Relaxed structures from a DFT study of the aqueous equilibrium [Ca(HSO4)(H2O)7]⁺ ⇌ [Ca(SO4)(H2O)7] + H⁺; ligand, in any protonation state: sulfate

They can include metastable forms and fragments. Learned potentials proposed many of the starting structures.

A dissolved species (1 Ca, 15 H, 11 O and 1 S atoms, charge +1, singlet), relaxed in B3LYP-D4 in a continuum of water:
28
pbc="F F F"
Ca -0.24 0.335 0.299
O -0.441 -1.99 -0.467
S 0.521 -3.009 -0.909
O 1.26 -2.38 -2.179
O -0.09 -4.215 -1.423
O 1.553 -3.239 0.105
O -2.553 -0.398 0.617
O -1.556 2.433 0.221
O 1.803 0.058 -1.247
O -0.888 0.623 -2.062
O -0.685 0.896 2.659
O 1.325 -0.963 1.666
O 1.365 2.131 0.782
H 1.563 -1.454 -1.941
H 1.584 -1.813 1.247
H -3.253 0.206 0.907
H -2.974 -0.986 -0.029
H -1.082 3.265 0.069
H -2.359 2.499 -0.318
H 1.855 0.718 -1.958
H 2.668 0.088 -0.807
H -0.788 -0.137 -2.657
H -1.752 1.003 -2.284
H -0.508 0.218 3.328
H -1.526 1.3 2.924
H 2.141 -0.575 2.014
H 1.931 2.509 0.09
H 1.125 2.878 1.351

A dissolved species (1 Ca, 13 H, 10 O and 1 S atoms, charge +1, singlet), relaxed in B3LYP-D4 in a continuum of water:
25
pbc="F F F"
Ca -0.138 -0.318 -0.161
O -0.067 0.371 2.239
S -0.649 1.718 2.107
O -1.309 1.806 0.798
O -1.428 2.165 3.235
O 0.584 2.731 2.055
O 0.535 -1.619 -2.066
O 1.995 -1.327 0.54
O 1.602 1.552 -0.158
O -0.654 -2.476 0.86
O -0.697 1.046 -2.111
O -2.519 -0.751 -0.4
H 1.585 2.14 -0.931
H -0.997 1.957 -1.972
H 0.796 -2.55 -1.989
H -2.869 -1.639 -0.573
H 2.362 -1.055 1.396
H -1.475 -2.634 1.35
H 2.754 -1.335 -0.064
H -0.13 1.083 -2.897
H 0.096 -1.544 -2.927
H 2.525 1.258 -0.079
H 0.043 -2.901 1.384
H -3.086 -0.149 -0.905
H 1.141 2.471 1.269

A dissolved species (1 Ca, 11 H, 9 O and 1 S atoms, charge +1, singlet), relaxed in B3LYP-D4 in a continuum of water:
22
pbc="F F F"
Ca -0.231 0.113 -0.32
O 2.056 0.757 0.492
S 1.681 0.945 1.904
O 0.215 1.051 1.97
O 2.062 -0.414 2.65
O 2.415 1.958 2.616
O 1.222 -0.352 -2.141
O -2.366 0.204 0.721
O 0.458 -1.884 0.957
O -0.617 2.278 -1.196
O -1.591 -1.191 -1.77
H -1.296 -1.675 -2.556
H 0.959 -2.567 0.48
H 0.987 -0.59 -3.051
H 0.038 2.795 -1.69
H -3.234 0.091 0.304
H 2.151 -0.078 -2.17
H -1.22 2.929 -0.804
H -2.533 0.653 1.564
H 1.574 -1.151 2.197
H -0.24 -2.368 1.431
H -2.491 -1.505 -1.589

A dissolved species (1 Ca, 15 H, 11 O and 1 S atoms, charge +1, singlet), relaxed in B3LYP-D4 in a continuum of water:
28
pbc="F F F"
Ca -0.273 0.303 0.313
O -0.461 -2.012 -0.485
S 0.508 -3.021 -0.932
O 1.259 -2.372 -2.185
O -0.095 -4.221 -1.47
O 1.53 -3.263 0.089
O -2.589 -0.451 0.558
O -1.66 2.365 0.259
O 1.814 0.038 -1.189
O -0.844 0.651 -2.057
O -0.787 0.797 2.67
O 1.286 -1.005 1.68
O 1.283 2.13 0.803
H 1.57 -1.455 -1.924
H 1.547 -1.849 1.251
H -3.331 0.164 0.659
H -2.914 -1.157 -0.02
H -1.199 3.209 0.13
H -2.44 2.417 -0.315
H 1.897 0.714 -1.882
H 2.667 0.043 -0.725
H -1.726 0.978 -2.29
H -0.677 -0.078 -2.674
H -0.103 0.719 3.353
H -1.282 1.6 2.894
H 2.104 -0.619 2.028
H 1.893 2.473 0.131
H 1.024 2.901 1.33

A dissolved species with 12 outer waters (1 Ca, 39 H, 23 O and 1 S atoms, charge +1, singlet), relaxed in B3LYP-D4 in a continuum of water:
64
pbc="F F F"
Ca 0.123 0.138 0.279
O 0.22 -2.329 -0.238
S 1.321 -3.235 -0.578
O 1.985 -2.648 -1.891
O 0.889 -4.57 -0.967
O 2.351 -3.243 0.464
O -2.01 -0.844 0.844
O -1.203 2.228 -0.203
O 2.088 -0.134 -1.352
O -0.902 -0.064 -2.025
O -0.391 1.016 2.595
O 1.709 -0.939 1.836
O 1.715 2.099 0.503
H 2.104 -1.641 -1.768
H 2.084 -1.766 1.463
H -2.794 -0.272 0.986
H -2.333 -1.562 0.247
H -0.643 2.851 -0.724
H -1.981 2.029 -0.77
H 1.914 0.449 -2.13
H 2.937 0.161 -0.951
H -1.807 0.312 -1.991
H -1.019 -0.954 -2.431
H -0.49 0.253 3.209
H -1.209 1.556 2.649
H 2.468 -0.434 2.211
H 2.638 1.819 0.318
H 1.749 2.466 1.412
O -1.592 -2.454 -3.191
H -2.127 -2.296 -3.983
H -1.086 -3.291 -3.368
O 1.775 2.492 3.237
H 0.924 1.987 3.174
H 1.62 3.234 3.841
O 0.968 1.434 -3.283
H 0.176 0.909 -3.004
H 1.048 1.327 -4.242
O 3.734 0.643 2.806
H 4.269 0.376 3.568
H 3.149 1.377 3.114
O 0.744 3.642 -1.565
H 1.247 3.228 -0.827
H 0.84 2.992 -2.295
O 4.194 0.865 0.113
H 4.993 1.347 -0.144
H 4.235 0.751 1.092
O -2.95 -2.827 -0.817
H -2.525 -2.706 -1.7
H -3.9 -2.734 -0.979
O -3.363 1.18 -1.577
H -3.94 1.706 -2.149
H -3.85 1.05 -0.729
O -4.21 0.873 1.013
H -5.052 0.672 1.445
H -3.798 1.614 1.52
O -0.185 -4.753 -3.517
H 0.207 -4.794 -2.616
H -0.775 -5.521 -3.571
O -0.094 -1.394 3.884
H 0.64 -1.377 3.225
H 0.341 -1.382 4.75
O -2.517 2.708 2.105
H -2.018 2.766 1.25
H -2.634 3.615 2.422
